Simulation summary

- (010) β-silver gallium oxide surface, d_slab = 3.5 Å: PET-MAD-S 1.6 (machine-learned potential) E_surf 1.06 J/m^2
- (100) nickel arsenic sulfide surface (Pca21), d_slab = 11.2 Å: GGA-PBEsol E_surf 0.60 J/m^2
- (110) ZnCaSr4 surface (P4/mmm), d_slab = 11.1 Å: r2SCAN meta-GGA E_surf 0.43 J/m^2
- (010) WScN3 surface (P21/m), d_slab = 6.9 Å: TM (remark: doubtful: it includes the strain energy of another functional's geometry) E_surf 1.47 J/m^2
- GaTaO4 (C2/m), (001) surface, 6.4 Å film: r2SCAN meta-GGA E_surf 0.56 J/m^2
- (11-20) InNbTaC surface (P-6m2), d_slab = 7.9 Å: SG4 (remark: doubtful: it includes the strain energy of another functional's geometry) E_surf 2.63 J/m^2
- RhPt (P4/nmm), (001) surface, 7.7 Å film: HSE06 hybrid DFT (remark: doubtful: it includes the strain energy of another functional's geometry) E_surf 1.77 J/m^2
- (100) Zn6Au2Pd surface (C2/m), d_slab = 8.3 Å: HSE06 hybrid DFT (remark: doubtful: it includes the strain energy of another functional's geometry) E_surf 1.18 J/m^2
- (100) RhCa2F8 surface (C2/m), d_slab = 9.0 Å: HSE06 hybrid DFT E_surf 0.45 J/m^2
- (11-20) Zn2Au2CaSr surface (P-3m1), d_slab = 6.8 Å: DFT-LDA (remark: doubtful: it includes the strain energy of another functional's geometry) E_surf 1.29 J/m^2
- (010) ScLaC surface (Pmmn), d_slab = 4.6 Å: HSE06 hybrid DFT (remark: doubtful: it includes the strain energy of another functional's geometry) E_surf 0.93 J/m^2
- (101) Al3Ni2Pd surface (P4/mmm), d_slab = 5.5 Å: HISS (remark: doubtful: it includes the strain energy of another functional's geometry) E_surf 2.16 J/m^2
- (100) rutile chromium dioxide surface, d_slab = 6.6 Å: vdW-DF-cx E_surf 1.47 J/m^2
- (100) cuprous oxide surface (P43212), d_slab = 3.7 Å: HSE06 hybrid DFT (remark: doubtful: it includes the strain energy of another functional's geometry) E_surf 0.76 J/m^2
- Ti6C3N2 (C2/m), (110) surface, 4.3 Å film: GGA-PBEsol E_surf 3.04 J/m^2
- (11-20) Al2Nb3ZrC2 surface (P3m1), d_slab = 6.3 Å: r2SCAN+rVV10 E_surf 2.70 J/m^2
- Co2PdNi (P-6m2), (11-20) surface, 3.8 Å film: GGA-PBEsol E_surf 2.38 J/m^2
- (010) SnPb4STe4 surface (Cm), d_slab = 6.9 Å: HSE06 hybrid DFT (remark: doubtful: it includes the strain energy of another functional's geometry) E_surf 0.36 J/m^2
- ScTaO4 (Pmn21), (100) surface, 3.9 Å film: r2SCAN meta-GGA E_surf 0.52 J/m^2
- ZrNi2Si2 (I4/mmm), (100) surface, 7.5 Å film: GGA-PBEsol E_surf 2.53 J/m^2
- (110) B1 lead telluride surface, d_slab = 9.1 Å: SevenNet-l3i5 (machine-learned potential) E_surf 0.23 J/m^2
- (110) Ni3PdB2 surface (Fmm2), d_slab = 7.5 Å: PET-OMat-S (machine-learned potential) (remark: doubtful: the cells may differ in a second way, such as a distortion that only some of them made, so their differences needn't come from the stated change) E_surf 1.73 J/m^2
- (110) Ga4Ba3Si2 surface (C2/m), d_slab = 4.0 Å: HSE06 hybrid DFT (remark: doubtful: it includes the strain energy of another functional's geometry) E_surf 0.75 J/m^2
- (11-20) aluminum diboride surface (P6/mmm), d_slab = 4.5 Å: r2SCAN+D3(BJ) (remark: doubtful: it includes the strain energy of another functional's geometry) E_surf 2.60 J/m^2
- (100) disilicon carbide surface (I-4m2), d_slab = 9.7 Å: HSE06 hybrid DFT (remark: doubtful: it includes the strain energy of another functional's geometry) E_surf 1.51 J/m^2
- (110) GaInAsSb surface (P4mm), d_slab = 13.4 Å: r2SCAN meta-GGA E_surf 0.22 J/m^2
- (11-20) CuAg6 surface (R-3m), d_slab = 7.1 Å: WC (remark: doubtful: it includes the strain energy of another functional's geometry) E_surf 1.37 J/m^2
- scheelite-type ScVO4 (I41/a), (001) surface, 10.6 Å film: SevenNet-0+D3(BJ) (machine-learned potential) E_surf 0.71 J/m^2
- (100) Ba4AsBr5 surface (Immm), d_slab = 7.3 Å: vdW-DF3-opt1 (remark: doubtful: it includes the strain energy of another functional's geometry) E_surf 0.55 J/m^2
- (100) Sc5SiTe4 surface (I4/m), d_slab = 18.2 Å: PET-OMat-S (machine-learned potential) E_surf 0.70 J/m^2
- (100) La3GeN surface (P4/mbm), d_slab = 7.0 Å: r2SCAN+rVV10+SOC E_surf 0.89 J/m^2
- (100) Ga2PdIrLa surface (P4/nmm), d_slab = 4.3 Å: PET-OMAD-S (machine-learned potential) E_surf 1.05 J/m^2